First-principles data

[RPBE-D3//r²SCAN+rVV10] GeH4 on Ge(100)-(2×1) with each dimer atom capped by a single H, molecularly adsorbed at 0.78 per nm² (remark: not checked against measurements): adsorption energy (negative if bound) = -0.20 eV
[optB88-vdW//rev-vdW-DF2] N2H4* on PF3-precovered Ir(111), 2.9 PF3 nm⁻², 1.03 nm² of surface per periodic cell (remark: the same calculation in rev-vdW-DF2 missed its lab check on clean surfaces): adsorption energy (negative if bound) = -1.78 eV, change in adsorption energy from the clean surface (positive if weaker) = -0.13 eV
[rev-vdW-DF2] Mo(CH2CHCH2)Cp(CO)2 adsorbed on Mo(321) precovered with 1.8 (Cp) per nm², 1.67 nm² of surface per periodic cell (remark: this method missed its lab check on clean surfaces; an adsorbate's ring lies on the surface, and has nearly left its metal; it may split as it lands): adsorption energy (negative if bound) = -5.15 eV
[RPBE//rev-vdW-DF2] AlH(CH3)2/NiAl(110) adsorption system (Al/Ni-terminated, precovered with 22.4 Ni atoms nm⁻²), 0.94 nm² of surface per periodic cell (remark: the same calculation in rev-vdW-DF2 missed its lab check on clean surfaces; the surface itself rearranges; the program warned about an electronic state; the layer rearranges into a higher form than its reference, and a lower one may exist; an adsorbed state may be short-lived; it may split as it lands): adsorption energy (negative if bound) = -2.56 eV, change in adsorption energy from the clean surface (positive if weaker) = -1.49 eV
[HSE06-D3//r²SCAN+rVV10] SiMe2(NMe2)2 adsorbed on bare β-Si3N4(0001), molecularly adsorbed at 0.67 per nm² (remark: not checked against measurements; the surface is metastable, as it has a lower form; at best metastable, as a reacted form is lower in r2SCAN+rVV10): adsorption energy (negative if bound) = -3.86 eV
[r²SCAN+rVV10] MoF6 on hydroxyl-covered wurtzite ZnO(0001), bridging OH density 5.6 nm⁻², molecularly adsorbed at 0.92 per nm² (remark: not checked against measurements; partly dissociated, with a bond stretched by over 18%; the slab has an unscreened polarization field; a bond of the surface opens): adsorption energy (negative if bound) = -3.20 eV
[optB88-vdW//rev-vdW-DF2] C2H4 adsorbate on Ni2Al3(10-11), Al-terminated (remark: the same calculation in rev-vdW-DF2 missed its lab check): adsorption energy (negative if bound) = -1.71 eV, formation energy (against CH4(g) and H2(g)) = 0.61 eV
[RPBE-D3//r²SCAN+rVV10] EtOH adsorbed on GaN(10-10), with one F on each top Ga and one H on each top N, coverage 1.01 per nm², intact (remark: not checked against measurements): adsorption energy (negative if bound) = -0.79 eV
[r²SCAN+rVV10//rev-vdW-DF2] HCl adsorbed on Ru/Si-terminated CsCl-type RuSi(110) precovered with 8.2 Cl per nm², 0.97 nm² cell (remark: the same calculation in rev-vdW-DF2 missed its lab check on clean surfaces; the surface itself rearranges; the layer has a lower arrangement that the search missed; the search may have missed a lower arrangement of the layer): adsorption energy (negative if bound) = -0.22 eV
[RPBE//rev-vdW-DF2] AlCpCl2 adsorbed on Al/Cu-terminated θ-CuAl2(101) (remark: the same calculation in rev-vdW-DF2 missed its lab check): adsorption energy (negative if bound) = -0.42 eV, formation energy (against Al(s), CH4(g), HCl(g) and H2(g)) = 4.00 eV
[optB88-vdW//rev-vdW-DF2] Al(CH3)3 adsorbed on the (0001) surface of ruthenium precovered with 1.3 hfac per nm², 1.59 nm² cell, hfac: hexafluoroacetylacetonate (remark: the same calculation in rev-vdW-DF2 missed its lab check on clean surfaces; an adsorbed state may be short-lived): adsorption energy (negative if bound) = -1.92 eV
[HSE06-D3//r²SCAN+rVV10] MeOH adsorbed on hydroxylated tetragonal SrTiO3(001), SrO-ended, with 3.3 OH that bridge two Sr and 3.3 lattice OH per nm², molecularly adsorbed at 0.83 per nm² (remark: not checked against measurements; the real surface's reconstruction is left out; the surface is metastable, as it has a lower form): adsorption energy (negative if bound) = -1.04 eV
[rev-vdW-DF2//r²SCAN+rVV10] NF3 adsorbed on monolayer WS2 (freestanding), molecularly adsorbed at 0.72 per nm² (remark: not checked against measurements): adsorption energy (negative if bound) = -0.15 eV
[r²SCAN+rVV10//rev-vdW-DF2] ScI3/Al3Sc(111) adsorption system (Al/Sc-terminated, precovered with 10.3 Sc atoms nm⁻²), 1.16 nm² of surface per periodic cell (remark: the same calculation in rev-vdW-DF2 missed its lab check on clean surfaces; an adsorbed state may be short-lived; it may split as it lands): adsorption energy (negative if bound) = -4.36 eV, change in adsorption energy from the clean surface (positive if weaker) = -0.64 eV
[RPBE-D3//r²SCAN+rVV10] MoCl5 on an initially clean (10-10) surface of AlN, molecularly adsorbed at 1.08 per nm² (remark: not checked against measurements; partly dissociated, with a bond stretched by over 18%; at best metastable, as a reacted form is lower in r2SCAN+rVV10): adsorption energy (negative if bound) = -5.40 eV
[r²SCAN+rVV10] NH2 on the α-quartz SiO2(10-10) surface with a vicinal silanol density of 7.6 per nm², molecularly adsorbed at 0.76 per nm² (remark: this method missed its lab check): adsorption energy (negative if bound) = -0.57 eV
[r²SCAN+rVV10] AsH3 adsorbed on a free monolayer of MoS2, with one top S in 16 missing, coverage 0.72 per nm², intact (remark: not checked against measurements): adsorption energy (negative if bound) = -0.24 eV
[r²SCAN+rVV10] TaCl5 on Ta-ended bare θ-TaN(0001), molecularly adsorbed at 1.12 per nm² (remark: this method missed its lab check; partly dissociated, with a bond stretched by over 18%; the surface is metastable, as it has a lower form; at best metastable, as a reacted form is lower in r2SCAN+rVV10): adsorption energy (negative if bound) = -5.27 eV
[r²SCAN+rVV10//rev-vdW-DF2] CH3 on the Si-terminated tetragonal MoSi2(112) surface at an initial Br coverage of 6.5 atoms/nm², 1.24 nm² of surface per periodic cell (remark: the same calculation in rev-vdW-DF2 missed its lab check on clean surfaces; the surface itself rearranges; the layer rearranges into a higher form than its reference, and a lower one may exist; the layer has a lower arrangement that the search missed): adsorption energy (negative if bound) = -2.54 eV, change in adsorption energy from the clean surface (positive if weaker) = 0.26 eV
[r²SCAN+rVV10] iPrOH adsorbed on fluorinated bixbyite In2O3(111), with 3.4 bridging F per nm², molecularly adsorbed at 0.56 per nm² (remark: not checked against measurements): adsorption energy (negative if bound) = -1.48 eV
[r²SCAN+rVV10//rev-vdW-DF2] CH3 on NbSi2(10-12) with Si termination and an Cl precoverage of 9.1 per nm², 1.53 nm² of surface per periodic cell (remark: the same calculation in rev-vdW-DF2 missed its lab check on clean surfaces; the surface itself rearranges; the layer rearranges into a higher form than its reference, and a lower one may exist; the layer has a lower arrangement that the search missed; the search may have missed a lower arrangement of the layer; may include a further rebuilding of the surface): adsorption energy (negative if bound) = -1.93 eV, change in adsorption energy from the clean surface (positive if weaker) = 0.59 eV
[RPBE-D3//r²SCAN+rVV10] CoCp2 adsorbed on bare GaAs(110), molecularly adsorbed at 0.74 per nm² (remark: the same calculation in r2SCAN+rVV10 missed its lab check): adsorption energy (negative if bound) = -0.86 eV
[HSE06-D3//r²SCAN+rVV10] XeF2 adsorbed on bare rutile TiO2(110), coverage 0.87 per nm², intact (remark: not checked against measurements; depends on the slab's thickness; at best metastable, as a reacted form is lower in r2SCAN+rVV10): adsorption energy (negative if bound) = -0.95 eV
[r²SCAN+rVV10//rev-vdW-DF2] CH3* on Co/Si-terminated CoSi(100) precovered with 20.5 Co*/nm², 1.17 nm² of surface per periodic cell (remark: the same calculation in rev-vdW-DF2 missed its lab check on clean surfaces; the energy of spin polarization is rev-vdW-DF2's; the slab's lower magnetic state isn't used): adsorption energy (negative if bound) = -2.38 eV
[optB88-vdW//rev-vdW-DF2] atomic F adsorbed on Pt(111) (remark: the same calculation in rev-vdW-DF2 missed its lab check): adsorption energy (negative if bound) = -3.08 eV, formation energy (against HF(g) and H2(g)) = 0.72 eV
[optB88-vdW//rev-vdW-DF2] TiF4 adsorbed on Al-terminated γ-TiAl(110) precovered with 3.7 CH3CH(CH2)CH3 per nm², 1.37 nm² cell (remark: the same calculation in rev-vdW-DF2 missed its lab check on clean surfaces; the surface itself rearranges; may include a further rebuilding of the surface): adsorption energy (negative if bound) = -2.04 eV, change in adsorption energy from the clean surface (positive if weaker) = 0.61 eV
[r²SCAN+rVV10//rev-vdW-DF2] atomic I adsorbed on Rh(111) precovered with 9.9 F per nm², 1.01 nm² cell (remark: the same calculation in rev-vdW-DF2 missed its lab check on clean surfaces; the slab's lower magnetic state isn't used): adsorption energy (negative if bound) = -3.11 eV, change in adsorption energy from the clean surface (positive if weaker) = 0.51 eV
[r²SCAN+rVV10//rev-vdW-DF2] Si2H6_ad on the NiSi(111) facet terminated by both Ni and Si and already bearing Cl adatoms at an areal density of 6.9 nm⁻², 1.16 nm² of surface per periodic cell (remark: the same calculation in rev-vdW-DF2 missed its lab check on clean surfaces): adsorption energy (negative if bound) = -0.53 eV
[r²SCAN+rVV10//rev-vdW-DF2] SiHCl3 adsorbed on Si-terminated IrSi(011) (axes b < a < c) precovered with 3.8 PF3 per nm², 1.57 nm² cell (remark: the same calculation in rev-vdW-DF2 missed its lab check on clean surfaces): adsorption energy (negative if bound) = -0.40 eV, change in adsorption energy from the clean surface (positive if weaker) = 0.15 eV
[r²SCAN+rVV10//rev-vdW-DF2] SiH2Cl2 on the Si-terminated TiSi2(111) slab (Strukturbericht C54, initial I adatom density 5.9 per nm²), 1.36 nm² of surface per periodic cell (remark: the same calculation in rev-vdW-DF2 missed its lab check on clean surfaces; the surface itself rearranges; the layer rearranges into a lower form than its reference): adsorption energy (negative if bound) = -0.42 eV
[r²SCAN+rVV10] adsorption structure of SiH2Cl2 on bare, non-hydroxylated m-WO3(001), molecularly adsorbed at 0.92 per nm² (remark: not checked against measurements; at best metastable, as a reacted form is lower in r2SCAN+rVV10): adsorption energy (negative if bound) = -0.62 eV
[r²SCAN+rVV10] SiBr4 on 1 ML H-capped Si(111) (one H atop each top Si), molecularly adsorbed at 0.87 per nm² (remark: not checked against measurements): adsorption energy (negative if bound) = -0.32 eV